DFT results

When the band of the Hf-O stretch of O bonded to two Al and Hf (mixed with the skeletal bend at Al bonded to six O; Al-O stretch of O bonded to two Al and Hf; one mode per cell) at the reacting site after the step O-HfCl3* + H2O → O-HfCl2(OH)* + HCl (earlier: HfCl4 binds at O-H and loses Cl as HCl) on OH-terminated α-Al2O3(0001) with 15.3 bridging OH nm⁻² (1.4 nm² cell) is calculated with PBEsol (remark: not checked against measurements; the product may have lower forms), the infrared intensity (per cell, field normal to the surface) is 100 km/mol. We ran r²SCAN with HSE06 band edges + a polaron self-interaction correction on the H_i defect in fluorite cerium(IV) oxide (remark: r2SCAN misplaces the host's 4f levels; a charge may not be stable; the host's gap may be too narrow; not checked against measurements) and found that its transition level above valence band (+1/0) is 3.11 eV and its transition level below conduction band (+1/0) is 0.51 eV. When the reaction [C4H4N]* + MoCl5 → Cl* + [C4H4N]MoCl4* at a full inhibitor layer of pyrrole (bound by pyrrole → C4H4N* + ½ H2; 4.6 per nm²) on clean molybdenum (110) surface (1.54 nm² cell) is calculated with r²SCAN+rVV10 (remark: an unconfirmed saddle), the reacting Mo-N distance at the transition state (shorter of two) is 2.20 Å, the reacting Mo-N distance at the transition state (longer of two) is 2.31 Å, the reacting Mo-Cl distance at the transition state (shorter of two) is 2.52 Å and the reacting Mo-Cl distance at the transition state (longer of two) is 3.41 Å. We ran RPBE//r²SCAN+rVV10 on the reaction Si3H8(g) + H* → Si2H5* + SiH4(g) (exchange with a surface group; the molecule's Si atom gives one of its own H atoms to the leaving group, and takes the surface's) at a surface Si atom on H-terminated Si(110) (1.25 nm² cell) (remark: not checked against measurements) and found that its adsorption energy before reaction (negative if bound) is 0.21 eV, its reaction energy (from the separated reactants to the separated products) is 0.22 eV, its reaction energy (from the separated reactants to the adsorbed products, before desorption) is 0.30 eV and its desorption energy of the gaseous product is -0.08 eV. We ran HSE06 at r²SCAN's lattice on interstitial H in HfZrO4 (Pc) (polar orthorhombic phase, Hf and Zr in alternate (001) planes, charge -1, C1 symmetry) and found that its bond length H-Zr (at the defect, 96-site cell, one k-point) is 1.949 Å. We ran PBEsol on HSE06 geometries on B_Si–Vac_O in alpha-quartz silicon dioxide (P3221, No. 154) (charge 0, spin 1/2, about C1 symmetry, nucleus: O with 2 Si at 1.61 to 1.63 Å, 1.63 Å from the atom with the most spin) and found that its isotropic ¹⁷O hyperfine coupling a is -50.0 MHz, its axial ¹⁷O hyperfine coupling b (A∥ = a + 2b) is -12.5 MHz, its quadrupole coupling eQVzz/h of ¹⁷O is -4.93 MHz and its net spin on the atom (in its Voronoi cell) is 0.078 electrons. When the reaction N-H* + MoCl5 → N-MoCl4* + HCl at a full inhibitor layer of acetylacetone (enol) (bound by Hacac + NH2* → C5H7O2* + NH3; 3.4 per nm²), less one molecule per cell, on amorphous Si3N4 with 4.3 NH2 and 4.3 NH per nm² (1.16 nm² cell) is calculated with rev-vdW-DF2//r²SCAN+rVV10 (remark: not checked against measurements; from a constrained structure, not a true saddle; its edge-sharing tetrahedra may be unusually reactive; one patch of a glass that a learned potential made; the slab has a lower form; the true top may be higher), the transition-state energy (relative to the separated reactants) is 0.40 eV, the activation barrier (from the adsorbed state) is 1.77 eV and the shift of the transition-state energy by the inhibitor (inhibited less uninhibited surface, each at its best site) is 1.23 eV. When the reaction C2H2* → 2 CH* on Rh(111) precovered with 6.0 CO per nm² (1.01 nm² cell) is calculated with r²SCAN+rVV10//rev-vdW-DF2 (remark: the same calculation in rev-vdW-DF2 missed its lab check on clean surfaces' barriers; the slab's lower magnetic state isn't used), the activation barrier from the adsorbed reactant is 0.71 eV and the reverse activation barrier from the separately adsorbed products is 1.12 eV. When an O atom (bonded to 1 In, 1 Ga and 2 Zn; 3.83 Å from the defect) at an O vacancy holding two H (charge +2; as one H on metal and a hydroxyl; the missing O was bonded to 1 Ga and 3 Zn; nearest metals Zn at 1.8 Å, Zn at 1.9 Å, Zn at 2.7 Å, Ga at 3.1 Å and In at 3.4 Å) in amorphous InGaZnO4 is calculated with r2SCAN (remark: not checked against measurements; a learned potential made the glass; without the cell's charged background, about 0.2 eV higher per unit of positive charge; with the core hole its sign may differ), the initial-state O 1s binding-energy shift (relative to its element's mean in the defect-free film) is -0.03 eV and the initial-state O 1s binding-energy shift (relative to the same atom without the defect) is 0.06 eV. We ran r²SCAN on HSE06 geometries on N_i–N_i in 4H-carborundum (4H polytype, charge +1, spin 1/2, about C1 symmetry, nucleus: C with 4 Si at 1.79 to 1.91 Å, 2.79 Å from the atom with the most spin) (remark: this charge is never the stable one) and found that its net spin on the atom (in its Voronoi cell) is 0.033 electrons. We ran rev-vdW-DF2 on the reaction Ru(dmpd)2* + O* → Ru(dmpd)* + CH3C(CH2)CHC(CH3)CH2O* on Ru(0001) (dmpd: 2,4-dimethylpentadienyl) (remark: this method puts whole depositions too far uphill) and found that its reaction energy (each species adsorbed separately) is -2.22 eV. We ran r²SCAN+rVV10 on the reaction C2H5O* + H2O → EtOH + OH* at a full inhibitor layer of ethanol (bound by EtOH → C2H5O* + ½ H2; 4.7 per nm²) on clean copper (111) surface (1.48 nm² cell) (remark: this method missed its lab check on layers' densities and losses; includes a rearrangement of the surface) and found that its activation barrier (from the adsorbed state) is 0.37 eV.